With LC-ωPBE-D3(BJ)/SMD//B3LYP-D4 with no outer waters, we obtain for the aqueous conversion of [Hf(C2H3O2)2(OH)4]²⁻ (distorted pentagonal bipyramidal, singlet, ligand bound by 3 carboxyl O) to [Hf(C2H3O2)2(OH)4]²⁻ (octahedral, singlet, ligand bound by 2 carboxyl O) (ligand, in any protonation state: acetate) (remark: not checked against measurements) a ΔG⦵ at 25 °C of -6.2 kJ mol⁻¹. With r²SCAN, we obtain for an O atom (bonded to 2 In and 1 Ga; 2.87 Å from the defect) at an O vacancy holding two H (charge +2; as one H on metal and a hydroxyl; the missing O was bonded to 3 In and 1 Ga; nearest metals Ga at 2.0 Å, In at 2.1 Å, In at 2.2 Å, In at 2.4 Å and In at 3.6 Å) in a-InGaO (In:Ga = 3:1) (remark: such values missed their lab check; a learned potential made the glass) a ¹⁷O quadrupolar coupling constant C_Q of 6.34 MHz and an EFG tensor asymmetry of 0.42. Calculations on t-ZrO2 (P42/nmc) with 1.56% C on the anion sites and 1.56% compensating O vacancies (per O site) (stress-free, Zr32CO62 cell) with GGA-PBEsol (remark: the same calculation in r2SCAN+rVV10 missed its lab check) yield a total energy relative to the ferroelectric orthorhombic phase (Pca21) of 2.3 meV per formula unit. Calculations on Si-N bond cleavage in Si(NH2)F2-N(SiH3)2 (silicon nitride cluster model) by HO2⁻ in water, O-O bond of HO2⁻ retained (3 further explicit waters, etchant at 1 mol/L, associative path) with PBE0-D3(BJ)/SMD//B3LYP-D4 (remark: this method missed its lab check; no saddle was found, so a constrained structure stands in for it) yield a ΔG of TS1 for Si-O bond formation at 25 °C with respect to the separate reactants of 25.7 kJ mol⁻¹.